Calculated properties

Formula & Space group & Functional & ρ$_{calc}$ [g/cm3] & Formation energy with respect to competing phases [meV/atom] & Atomization energy per atom [eV atom⁻¹] & Electronic density of states at the Fermi level N(E$_F$) [per eV per atom] \\
\hline
Ti2Pd3 & Cmcm & r2SCAN & 8.93 & -1 & 4.94 & 0.67 \\